Computed values

Within PBE+D3(BJ), a 2D slab of ZrSSe is found to have a computed energy gap of 0.62 eV.

SnCsClIBr (Pmmm) (superlattice, 1/1 stacking) was studied in HSE06@PBE, where its computed energy gap equals 1.95 eV.

Within DFT-PBEsol, SnPbSSe (R3m) (remark: doubtful: the gap is so narrow that the bands may be crossed or inverted) is found to have a computed energy gap of 0.13 eV.

InGaSb2 (P3m1) (1 + 1 superlattice) was studied in DFT-HSE06, where its computed energy gap equals 0.00 eV. In the lab, Ga0.5In0.5Sb (alloy, F-43m) shows a band gap of 0.34 eV.

Within PBE0@PBE, SnGeSe2 (Cmc21) is found to have a computed energy gap of 0.58 eV.

A 2D slab of BiSbSeTe2 (bilayer, 0° twist, Te atop Bi) was studied in PBE+D3, where its computed energy gap equals 0.30 eV.

Within DFT-r2SCAN, Bi2SrBa3 (Immm) is found to have a computed energy gap of 0.00 eV.

Within DFT-r2SCAN, a 2D slab of tungsten diselenide (parallel bilayer, Se-on-Se stacking) is found to have a computed energy gap of 1.64 eV.

Within rev-vdW-DF2, ZrHfS2SeTe (Pm) (superlattice, 2/2 stacking) is found to have a computed energy gap of 0.00 eV.

Within GLLB-SC, a 2D slab of tungsten disulfide is found to have a computed energy gap of 2.57 eV.

Within LDA (VWN), a 2D slab of indium monosulfide (double layer, interlayer rotation 180°, S–S eclipsed across the interface) is found to have a computed energy gap of 1.33 eV.

Within DFT-HSE06, a 2D slab of molybdenum disulfide (bilayer, one layer rotated by 180°, S directly above Mo) is found to have a computed energy gap of 1.78 eV.

Cd2ZnMgTe4 (P-4m2) (superlattice, 1/1 stacking) was studied in HSE06@PBE, where its computed energy gap equals 1.99 eV.

Within WC, W3Mo (R-3m) is found to have a computed energy gap of 0.00 eV.

A 2D slab of cadmium fluoride was studied in HSEsol, where its computed energy gap equals 5.84 eV.

Sc2InN3 (P3m1) was studied in DFT-PBEsol, where its computed energy gap equals 1.68 eV.